{"compound": "cubic BN (F-43m) doped with Ge on 1.56% of the N sites (1.3×10²¹ cm⁻³)", "system": "periodic doping, neutral charge state, lattice vectors held at pristine r2SCAN values, 3m symmetry at the dopant, SOC off", "method": "HSE06 on r2SCAN geometries", "remark": "not checked against measurements; another form is close in energy, and other methods may prefer it", "Ge contribution to the conduction band minimum [%]": 2.1, "CBM exchange splitting ΔEex (minority − majority) [eV]": 0.016}